At the transition-state theory on r2SCAN+rVV10 level, the reaction C3H9Si* + H2 → C3H10Si + H* at a full inhibitor layer of (dimethylamino)trimethylsilane (bound by SiMe3(NMe2) + H* → SiC3H9* + C2H7N; 2.0 per nm²) on β-Si3N4(0001) with 6.0 OH/nm² and 6.0 NH/nm² (in-plane cell area 1.50 nm², pressure of the gas 10 Pa) (remark: this method missed its lab check on layers' densities and losses; the slab has a lower form) shows a log10 of the rate constant of desorption of the gaseous product in s⁻¹ (250 °C) of 12.6 and a log10 of the reaction probability per collision (250 °C) of -27.9.
At the r2SCAN-D4//ωB97X-D3(BJ) level, electron-impact ion-pair formation from gas-phase TeOF4 giving TeOF3⁺ and F⁻ (remark: not checked against measurements; a ground state's spin is unsure) shows a thermochemical threshold energy at 0 K of 11.00 eV.
According to r2SCAN+rVV10, hydroxylated monoclinic ZrO2(-111), with 4.5 bridging OH per nm², after replacing 0.8 OH per nm² by Br (1.33 nm² cell) (remark: from a provisional projection) has a mean Br-Zr ICOHP (added Br bonded to 1 Zr) of -2.81 eV and a mean Br-Zr bond order ICOBI (added Br bonded to 1 Zr) of 0.50.
According to LC-ωPBE-D3(BJ)/SMD//B3LYP-D4 with no outer waters, the aqueous conversion of [TiF(H2O)5]²⁺ (octahedral, doublet) to [TiF(H2O)6]²⁺ (pentagonal bipyramidal, doublet) (H₂O(l) used to balance the equation) (remark: not checked against measurements) has a standard Gibbs energy change at 25 °C of 37.0 kJ/mol.